Simulation summary

Formula & System & Method & Remark & Result \\
\hline
aminated monoclinic HfO2(001), with 3.8 bridging NH2 and 3.8 bridging OH per nm² & reaction O-H* + SiMe3(NMe2) → O-SiMe3* + HNMe2 (SiMe3(NMe2) = (dimethylamino)trimethylsilane), 1.06 nm² cell & ωB97M-V//r2SCAN+rVV10 & r2SCAN+rVV10 missed its lab check on barriers; an approximate top, which may be no true saddle; the slab has a lower form & activation barrier (from the adsorbed state) 1.88 eV; transition-state energy (relative to the separated reactants) 1.11 eV \\
Si0.5Ge0.5(100) with Si-OH and Ge-H on every dimer, zigzagging between the two sides of the row & reaction O-H* + MoO2Cl2 → O-MoO2Cl* + HCl, 1.22 nm² cell, gas at 10 Pa & transition-state theory on optB88-vdW//r2SCAN+rVV10 & r2SCAN+rVV10 missed its lab check on sticking probabilities; a lower, reacted state exists; one random arrangement of the alloy & Arrhenius activation energy of the reaction from the adsorbed state (250 °C) 0.48 eV; log10 of the rate constant of the reaction from the adsorbed state in s⁻¹ (250 °C) 8.0; log10 of the reverse rate constant in s⁻¹ (250 °C) 9.5; log10 of the reaction probability per collision (250 °C) -1.8 \\
pristine W(110) & reaction LaCp3 → C15H14La* + H* (by C-H scission; LaCp3 = tris(cyclopentadienyl)lanthanum) at a full inhibitor layer of butanethiol (bound by BuSH → C4H9S* + ½ H2; 6.1 per nm²), less one molecule per cell,, 1.48 nm² cell & optB88-vdW//r2SCAN+rVV10 & not checked against measurements; the inhibitors move aside, over an unknown barrier; the reference layer relaxed to a lower form; the top may be a constrained point on the way into the layer & transition-state energy (relative to the separated reactants) 3.29 eV; shift of the transition-state energy by the inhibitor (inhibited less uninhibited surface, each at its best site) 5.99 eV \\
bare TiN(100) surface & inhibitor layer of iodoethane (bound by EtI → C2H5* + I*), 1.78 nm² cell & optB88-vdW//r2SCAN+rVV10 & r2SCAN+rVV10 missed its lab check on layers' densities and losses; its electronic state is in doubt & saturation coverage (until sites run out or further molecules gain over 0.6 eV less than the first) 2.2 molecules per nm² \\
amorphous InGaZnO4 surface with an OH density of 6.9 nm⁻² & reaction MoOCl4 → MoOCl3* + Cl*, 1.16 nm² cell & r2SCAN+rVV10 & this method missed its lab check on barriers; a higher saddle may lie on the way; one patch of a glass that a learned potential made; other bonds change too; the slab has a lower form & transition-state energy (relative to the separated reactants) -2.12 eV \\
pristine NiSi(010) in the Pnma setting, where b is the smallest lattice parameter & reaction [C4H9S]* + Ru(tmm)(CO)3 → [C4H9S]Ru(tmm)(CO)2* + CO (Ru(tmm)(CO)3 = tricarbonyl(trimethylenemethane)ruthenium) at a full inhibitor layer of butanethiol (bound by BuSH → C4H9S* + H*; 4.4 per nm²), 1.13 nm² cell, gas at 10 Pa & transition-state theory on rev-vdW-DF2//r2SCAN+rVV10 & not checked against measurements; the slab has a lower form; with estimated vibrations & Arrhenius activation energy of desorption of the gaseous product (250 °C) 0.70 eV; log10 of the rate constant of desorption of the gaseous product in s⁻¹ (250 °C) 9.4 \\
amorphous SiO2 with Si-bound CH3 groups at an areal density of 4.1 nm⁻² & bis(cyclopentadienyl)ruthenium adsorbed, 1.45 nm² cell, gas at 10 Pa & transition-state theory on optB88-vdW//r2SCAN+rVV10 & not checked against measurements; one patch of a glass that a learned potential made; the slab may have a lower form & log10 of the equilibrium fractional coverage by the intact molecule, ignoring reactions (250 °C) -6.6 \\
amorphous Si3N4 with 4.3 NH2 and 4.3 NH per nm², carrying the product of CoCp(CO)2 → Co(C5H5)(CO)* + CO & reaction Co(C5H5)(CO)* + H2 → CoH(CO)* + CpH, 1.16 nm² cell & ωB97M-V//r2SCAN+rVV10 & not checked against measurements; a spin crossing wasn't calculated; its edge-sharing tetrahedra may be unusually reactive; one patch of a glass that a learned potential made; the precursor's own reaction is doubtful; the reference surface relaxed to a lower form; the slab has a lower form & transition-state energy (relative to the separated reactants) 1.37 eV \\
pristine Ru(0001) & full inhibitor layer of (tert-butyl)(dimethylamino)dimethylsilane (bound by SiMe2(tBu)(NMe2) → SiC8H20N* + ½ H2), 1.57 nm² cell, 1.9 molecules per nm² & optB88-vdW//r2SCAN+rVV10 & r2SCAN+rVV10 missed its lab check on layers' densities and losses & mean reaction energy per molecule -1.19 eV \\
bare a-Al2O3 & reaction [C6H6N]* + HfCl4 → Cl* + [C6H6N]HfCl3 at a full inhibitor layer of aniline (bound by aniline → C6H6N* + H*; 2.7 per nm²), 1.11 nm² cell & ωB97M-V//r2SCAN+rVV10 & not checked against measurements; from a constrained structure, not a true saddle; one patch of a glass that a learned potential made; the products lie above the transition state & transition-state energy (relative to the separated reactants) -0.76 eV \\
pristine Cu(110) & reaction Ru(tmm)(CO)3 → Ru(CO)3* + tmm* (Ru(tmm)(CO)3 = tricarbonyl(trimethylenemethane)ruthenium) at a full inhibitor layer of (dimethylamino)trimethylsilane (bound by SiMe3(NMe2) → SiC5H14N* + ½ H2; 1.9 per nm²), less one molecule per cell,, 1.08 nm² cell & r2SCAN+rVV10 & not checked against measurements; from a constrained structure, not a true saddle & transition-state energy (relative to the separated reactants) -1.35 eV; activation barrier (from the adsorbed state) 0.84 eV; shift of the transition-state energy by the inhibitor (inhibited less uninhibited surface, each at its best site) 1.16 eV \\
pristine Co(0001) & reaction RuCpEt(CO)2 → Ru(C5H5)Et(CO)* + CO* (RuCpEt(CO)2 = dicarbonyl(cyclopentadienyl)(ethyl)ruthenium), 0.84 nm² cell & r2SCAN+rVV10 & - & Ru-C distance at the transition state (a bond that the reaction breaks) 2.46 Å; lower bound on the transition state's imaginary frequency 72 cm-1 \\